RbCdScTe₃ in Cmcm
functional: HSE
theoretical band gap: 1.8 eV

Ba₇Nb₄MoO₂₀ in P3m1, start: r²SCAN
functional: GW (G0W0@r2SCAN)
theoretical band gap: 4.7 eV

wurtzite AlN
functional: DD-r2SCANH
theoretical band gap: 6.7 eV
measured: band gap 6.2 eV (wurtzite, 298 K)

Zn₃BeTe₄ in I4̄2m
functional: HSE
theoretical band gap: 2.8 eV

CuSbS3 in R-3
functional: DD-r2SCANH with spin-orbit coupling
theoretical band gap: 0.7 eV

CaO₃ in Aea2
functional: HSE
theoretical band gap: 4.8 eV

Na₅YO₄ in Pbca
functional: HSE
theoretical band gap: 3.9 eV

NaLa₅Mg₄W₄O₂₄ in Cm
functional: HSE
theoretical band gap: 4.6 eV

BeP₂ in C2/c
functional: TASK
theoretical band gap: 1.2 eV

CuAlSnS₄ in P4₁22
functional: HSE
theoretical band gap: 1.8 eV

Y₂RuGe₂ in C2/m
functional: LDA
theoretical band gap: 0.0 eV

Pb₂Cu(PO₄)₂ in P1̄
functional: r2SCAN+U
theoretical band gap: 2.4 eV

KCOF₃ in P2₁/c
functional: HSE06+D3
theoretical band gap: 8.6 eV

Ca₃Cu₈Sn₄ in P6₃mc
functional: r²SCAN
theoretical band gap: 0.0 eV

Mg₃V₂O₈ in R3̄m
functional: HSE
theoretical band gap: 5.0 eV
measured: Mg3V2O8 (Cmce): optical gap 3.85 eV (fundamental absorption boundary, optical absorption)

Ti2Sn3O10 in Cmmm
functional: DD-r2SCANH with spin-orbit coupling
theoretical band gap: 4.2 eV